Computed values

rhombohedral RhYCa3O6 (space group R-3c, #167), 600 K by DFT-r2SCAN → lattice thermal conductivity within one 100 nm grain (a) 1.5 W/(m K), lattice thermal conductivity within one 100 nm grain (b) 1.5 W/(m K), lattice thermal conductivity within one 100 nm grain (c) 2.7 W/(m K)